DFT results

rev-vdW-DF2//r2SCAN+rVV10 run on bare TiN(100), reaction SiCl4 → SiCl3* + Cl* (dissociative adsorption), 1.16 nm² cell (remark: r2SCAN+rVV10 missed its lab check on barriers) finished: surface reaction barrier from the adsorbed reactant, E_act = 0.14 eV, apparent activation energy (TS relative to the separated reactants) = -1.77 eV, ΔE‡_rev = 0.40 eV
RPBE//r2SCAN+rVV10 run on bare GaP(110), etch step *GaBr2 + Br2(g) → *GaBr2-Br + Br (on 1 P), where Br is shared with Ga (Br2 splitting its Br-Br bond; once the site has reacted with 2 Br2), 1.25 nm² cell (remark: not checked against measurements) finished: E_ads of the reactant (negative if bound) = 0.05 eV, product energy relative to the separated reactants = -1.76 eV
r2SCAN+rVV10//rev-vdW-DF2 run on *Al(C2H5)3 decomposition to *Al(C2H5)2 + *C2H5 over the Al-terminated (110) facet of Al3Ta already covered by 5.0 I adatoms per nm², cell cross-section 1.4 nm^2 (remark: the same calculation in rev-vdW-DF2 missed its lab check on clean surfaces' barriers; the saddle has no imaginary mode on a rigid slab; it binds differently on the clean surface; the clean surface's value is doubtful) finished: change in apparent activation energy relative to the clean surface, both measured from the gas phase = 0.87 eV
HSE06 run on vacant O site near the boundary between non-crystalline HfO2 and non-crystalline SiO2 (model 2), 1.0 Å into the a-HfO2 from interface 1 (remark: one site in one model; this method missed its lab check) finished: defect level (+1/0) above EV of a-HfO2 = 3.87 eV